Calculated properties

a-InGaZnO₄ obtained at a quenching rate of 270 K ps⁻¹, O atom (neighbours Ga at 1.90 Å (which has 3 O), Zn at 1.98 Å (4 O), Zn at 2.02 Å (4 O), In at 2.15 Å (5 O); 2.28 Å from the defect) at an O vacancy (charge +1; the missing O was bonded to 1 In and 2 Ga; nearest metals Ga at 1.5 Å, Ga at 1.7 Å, In at 2.4 Å, In at 3.4 Å and In at 3.7 Å) | LAK on r2SCAN geometries (remark: not checked against measurements; a learned potential made the glass; this form is never the stable one in HSE06) | ¹⁷O a_iso: -55.9 MHz | oxygen-17 principal hyperfine parameter A of smallest magnitude: -42.7 MHz | ¹⁷O hyperfine coupling Ayy (intermediate-magnitude principal value): -42.9 MHz | principal ¹⁷O HFCC (largest in magnitude): -82.0 MHz
surface reaction C5H4(C2H5)* → cyclo[C(CH₂CH₂)CHCHCHCH]* + H* on the (110) facet of Mo | harmonic transition-state theory on rev-vdW-DF2 (remark: this method missed its lab check on barriers) | log10 k_fwd (s⁻¹) at 200 °C: 6.9 | log10 k_fwd (s⁻¹) at 300 °C: 7.8 | log10 k_fwd (s⁻¹) at 400 °C: 8.5 | log10(k_rev/s⁻¹) at 300 °C, per site at unit coverages: 2.8
fluorosilicate glass (SiOF) with 7% F (modelled as Si36F8O68), one triplet O2 molecule, at one cell's lowest site, centred 3 Å from the nearest atom of the undisturbed glass, closest contact O to O 3.08 Å, at rest | r2SCAN+rVV10 (remark: the glass is a bond-switching model; the search can miss sites where the gas takes an electron or reacts) | highest harmonic vibrational wavenumber of the guest in the rigid glass: 1630 cm⁻¹ | harmonic vibrational frequency of the guest's 2nd highest mode with the glass atoms frozen: 100 cm⁻¹ | 3rd highest harmonic eigenfrequency of the guest with the glass immobilised: 90 cm⁻¹ | 4th highest harmonic frequency from the guest-only partial Hessian: 70 cm⁻¹ | 5th highest harmonic frequency from the guest-only partial Hessian: 60 cm⁻¹
one W atom on free-standing monolayer 1H-WS2 with a vacancy of one W and all its six S neighbours | r2SCAN+rVV10 (remark: this method missed its lab check; includes a lasting relaxation of the sheet; the empty opening is metastable) | E_bind at the most favourable binding site, free-atom reference, positive when bound: 8.68 eV | penetration transition-state energy vs. free atom: -8.26 eV | formation energy at the most stable site, referenced to bulk W: -0.32 eV | energy at the through-sheet saddle point with respect to bulk tungsten: 0.10 eV | most favorable site energy, adatom on the perfect sheet as reference: -7.26 eV | energy difference between the penetration transition state and an adatom on the pristine sheet, positive if the transition state is higher: -6.83 eV
Al on Hf's site in a stack of amorphous HfO2 between TiN(001) electrodes with 5.2 more O per nm², 9.4 Å from the electrode's outer plane at interface 2, in the amorphous HfO2, at a site bonded to 7 O, 8.6×10¹³ per cm² | r2SCAN meta-GGA (remark: one site in one model; includes a wider rearrangement of the stack; not checked against measurements) | E^f with the electron chemical potential at the electrode Fermi level, referred to elemental fcc Al and hcp Hf: 2.85 eV
amorphous Si4O5N2, reaction Si-N + HF → Si-F + H-N of one molecule with one Si-N bond, at one 1.62 Å bond picked for a low transition state, with the attacked Si bonded to 4 N, and the leaving N to 2 Si at an angle of 142° to the bond | transition-state theory on r2SCAN+rVV10 (remark: not checked against measurements; a learned potential made the glass; may be several orders of magnitude too high; the attacked bond doesn't fully break; no tunnelling or back reaction) | base-10 logarithm of the unimolecular rate constant in s⁻¹ for reaction of the pre-reactive complex at 25 °C: 9.5 | log10 of the reaction rate per bond in s⁻¹ at 25 °C, in equilibrium with the gas at 1 bar: 9.5
Si-site-doped SiGe (F-43m) with 8.7×10²⁰ Sn atoms per cm³ (3.7% of that sublattice), ordered alloy, neutral dopants in a periodic supercell, undoped r2SCAN lattice parameters, without SOC | TASK on r2SCAN geometries (remark: not checked against measurements) | number of free carriers per dopant atom in the host bands: 0.00
amorphous HfO₂ surface with an OH density of 6.7 nm⁻², reaction O-H* + Ru(EtCp)2 → O-Ru(EtCp)* + EtCpH (Ru(EtCp)2 = bis(ethylcyclopentadienyl)ruthenium) at a full inhibitor layer of butylphosphonic acid (bound by BuPO3H2 + OH* → PC4H10O3* + H2O; 3.3 per nm²), supercell area 1.19 nm², p_gas = 10 Pa | transition-state theory on ωB97M-V//r2SCAN+rVV10 (remark: not checked against measurements; one patch of a glass that a learned potential made; with estimated vibrations) | log10 of the first-order rate constant for reaction of the adsorbed species, in s⁻¹, at 250 °C: -23.8